compound  symmetry  case  theory  remark  result
yttrium copper tin germanide (Y2Cu4SnGe3)  P2  -  r2SCAN  -  lattice parameter along the a axis 5.822 Å; lattice parameter b 10.37 Å; unit cell dimension c 9.214 Å
YNbO4 (yttrium niobate)  P2/c  Nb-site Zr (Zr_Nb), 1-in-4 replacement  r2SCAN  -  lattice parameter along the a axis 5.150 Å; lattice parameter b 5.417 Å; unit cell dimension c 5.317 Å; average distance from the dopant site to its 4 nearest neighbors 2.023 Å; change in cell volume per atom 0.806 %
trirutile nickel tantalate  -  Ta-site Mg (Mg_Ta), 1-in-8 replacement  HSE06  -  lattice parameter along the a axis 4.670 Å; unit cell dimension c 9.027 Å; average distance from the dopant site to its 6 nearest neighbors 2.097 Å; change in cell volume per atom -3.314 %
strontium copper indium sulfide (SrCuInS3)  Cmcm  S-site I (I_S) (5-fold site), 1-in-18 replacement  r2SCAN  -  lattice parameter along the a axis 3.920 Å; lattice parameter b 12.87 Å; unit cell dimension c 10.28 Å; mean dopant–nearest-neighbour distance 2.921 Å; change in cell volume per atom 3.616 %
yttrium scandium indium nitride (YSc3In2N6)  C2  -  r2SCAN  -  lattice parameter along the a axis 5.671 Å; lattice parameter b 9.868 Å; unit cell dimension c 5.625 Å
TiCoPtCu  Pmmm  Mn substituting for Cu, 1 in 8  PBEsol  -  lattice parameter along the a axis 3.560 Å; lattice parameter b 3.695 Å; unit cell dimension c 3.866 Å; average distance from the dopant site to its 12 nearest neighbors 2.612 Å; change in cell volume per atom 0.131 %
Mg4Pd2Sn5  P2/m  Sb substituting for Sn (site 2 of 3), 1 in 15  r2SCAN  doubtful: the k-mesh, or the interpolation on it, may be too coarse  lattice parameter along the a axis 7.522 Å; lattice parameter b 3.265 Å; unit cell dimension c 9.663 Å; change in cell volume per atom -0.210 %
Ba2MgCu2 intermetallic  P4/mbm  Cu-site Mn (Mn_Cu), 25% Mn-doped  r2SCAN  -  lattice parameter along the a axis 8.572 Å; unit cell dimension c 4.375 Å; mean dopant–nearest-neighbour distance 2.546 Å; change in cell volume per atom 5.241 %
Hf2TaAu  P4/mmm  -  r2SCAN  -  lattice parameter along the a axis 3.299 Å; unit cell dimension c 7.228 Å; volumetric mass density 15.52 g/cm3; mean nearest-neighbor separation 2.945 Å; minimum interatomic distance 2.940 Å
chromium titanium tantalum carbide (Cr2TiTa2C5)  R3m  Ti-site vanadium, 1-in-4 replacement  r2SCAN  not the ground state  lattice parameter along the a axis 3.098 Å; unit cell dimension c 36.46 Å; average distance from the dopant site to its 6 nearest neighbors 2.145 Å; change in cell volume per atom -0.507 %
In2Al2NAs3  Pmm2  -  r2SCAN  -  lattice parameter along the a axis 4.001 Å; lattice parameter b 7.913 Å; unit cell dimension c 5.473 Å; volumetric mass density 5.006 g/cm3; mean nearest-neighbor separation 2.256 Å; average distance between each Al atom and its closest neighbour 1.903 Å
NbW2MoS8  Pmm2  Bi substituting for W (site 2 of 2), 1 in 4  rev-vdW-DF2  -  lattice parameter along the a axis 3.318 Å; lattice parameter b 12.01 Å; unit cell dimension c 5.751 Å; average distance from the dopant site to its 6 nearest neighbors 2.653 Å; change in cell volume per atom 5.327 %